Calculated properties

When a Tb-for-Rb substitution in NbO3Rb (P4mm) (in the growth regime where the defect forms most readily) is calculated with r2SCAN with HSE06 band edges (remark: further charges may be stable), the formation energy with Fermi level in mid gap is -2.24 eV. When the (221) surface plane of Fe5Ga3 (Cmmm) (Fe5Ga3-terminated, with Fe5Ga3 beneath) is calculated with r2SCAN, the surface energy is 1.52 J/m². When a pair made of a Hf-for-Al substitution and a Si-for-Al substitution in AlN is calculated with HSE06, the binding energy (positive if they attract) (Fermi level at the valence band's top) is -0.49 eV, the binding energy (positive if they attract) (Fermi level at mid-gap) is -0.49 eV and the binding energy (positive if they attract) (between neutral defects) is 1.06 eV. We ran r2SCAN with HSE06 band edges on a Sn-for-Ga substitution in beta-Ga2O3 (4i site at (0.34, 0, 0.19)) and found that its transition level below conduction band (+1/0) is 0.03 eV. As measured, Ga2O3 (β, C2/m) has a defect level below the conduction band of 10 meV (for Sn, donor, activation energy). When the (110) surface plane of cubic F3NiRb (Pm-3m) (terminated by a half-occupied layer of F, with RbNiF beneath, from the bulk band edges) is calculated with HSE06, the ionization potential is 8.91 eV. When a neutral Al vacancy in HfNiAl (P-62m) (Al-rich) is calculated with r2SCAN (remark: ends as Ni on Al's site beside a vacancy of Ni), the formation energy is 2.32 eV. When a pair made of a P-for-Si substitution and H in an interstitial position in zircon-type HfO4Si is calculated with HSE06 (remark: some electrons of P_Si–H_i(-4) may be the host's own; the host may rearrange around P_Si–H_i(-6); some electrons of P_Si–H_i(-6) may be the host's own; P_Si–H_i(-6) may not be converged), the transition level above valence band (-4/-6) is 6.90 eV and the transition level below conduction band (-4/-6) is 0.34 eV. We ran r2SCAN on the (211) surface plane of Ir3Si7 (Im-3m) (terminated by 4 Si, with 2 Si beneath and, on the other side, terminated by 2 Si, with Ir3Si3 beneath) and found that its mean surface energy is 1.49 J/m² and its mean tensile surface stress averaged over directions is 0.2 N/m. When Te on Ga's site in GaAlTe3 (Cc) is calculated with HSE06 (remark: further charges may be stable), the transition level above valence band (-1/-2) is 1.35 eV, the transition level below conduction band (-1/-2) is 0.05 eV, the transition level above valence band (-2/-3) is 1.39 eV and the transition level below conduction band (-2/-3) is 0.01 eV. When a P-for-Si substitution in Ca6K2O15Si4 (P2/c) (Wyckoff site 4g, x = 0.27, y = 0.25, z = 0.93) is calculated with r2SCAN with HSE06 band edges, the unpaired electrons (charge +1) is 0.00, the unpaired electrons (charge 0) is 1 and the unpaired electrons (charge -1) is 0.00. We ran r2SCAN on the (11-1) surface plane of NbO4Ti (Cm) (terminated by 3 O, with 2 Ti beneath) and found that its work function is 4.73 eV. When the (10-11) surface plane of FeS6Ta3 (P6322) (Ta-terminated, with S, S, Ta, S, S, Ta, S, S, Ta, S and Fe beneath and, on the other side, S-terminated, with S, Ta, S and Fe beneath) is calculated with r2SCAN, the mean surface energy is 1.32 J/m² and the mean tensile surface stress averaged over directions is 0.6 N/m. When the (0001) surface plane of SSeW (P-3m1) (S-terminated, with W beneath) is calculated with r2SCAN+rVV10, the outer atoms move out from slab middle (S) is 0.00 Å. When a Zr-on-Ba antisite in BaO3Zr (R-3c) is calculated with r2SCAN with HSE06 band edges (remark: further charges may be stable), the transition level above valence band (+2/+1) is 3.71 eV and the transition level below conduction band (+2/+1) is 0.99 eV. We ran r2SCAN+rVV10 with HSE06 band edges on Sb on Ge's site in Ga4GeSb2Te (I-42m) and found that its transition level above valence band (+1/0) is 0.90 eV and its transition level below conduction band (+1/0) is 0.01 eV. When O on Sb's site in CuAu-ordered Ga2SbAs (P-4m2) (in the growth that favours it most) is calculated with r2SCAN+rVV10 with HSE06 band edges (remark: further charges may be stable), the formation energy with Fermi level in mid gap is 1.99 eV. We ran r2SCAN on electron self-trapping in Bi7Nb3O18 (P1) and found that its trapping energy is 0.23 eV, its level below conduction band is 0.65 eV and its distortion energy is 0.42 eV. When a chemically disordered alloy of CaNi0.25Fe0.75Si2O6 (C2/c) is calculated with r2SCAN+U, the formation energy is -2.92 eV per atom. We ran HSE06 on the (10-11) surface plane of Ga5La3MnO14 (P321) (terminated by a half-occupied layer of Ga, with 2 O beneath, from the bulk band edges) and found that its ionization potential is 6.90 eV. We ran r2SCAN+rVV10 on the (11-1) surface plane of Li2Se3Sn (Cc) (terminated by a half-occupied layer of Se, with 2 Li beneath and, on the other side, terminated by a half-occupied layer of Se, with Sn beneath) and found that its mean surface energy is 0.53 J/m², its filled surface states above valence top is 0.64 eV and its mean tensile surface stress averaged over directions is 0.0 N/m. We ran HSE06 on Si on B's site in Y(BH4)3 (Fm-3c) and found that its transition level above valence band (+1/0) is 4.80 eV, its transition level below conduction band (+1/0) is 1.09 eV, its transition level above valence band (0/-1) is 5.07 eV and its transition level below conduction band (0/-1) is 0.82 eV. We ran HSE06 on the (021) surface plane of C6H5Br3Se (C2/c) (terminated by H (out of HBr), with a half-occupied layer of C2H2Br2, H, C, C, Br (out of HBr) and H beneath, from the bulk band edges) and found that its electron affinity is 4.52 eV. We ran HSE06 on the (001) surface of GdScO3 (Pnma) (ending in 2 O over O, from the bulk band edges) and found that its electron affinity is 0.46 eV. When the (10-11) surface plane of O11SrV6 (P63/mmc) (terminated by a half-occupied layer of O, with V and VO4 beneath) is calculated with r2SCAN, the work function is 4.44 eV.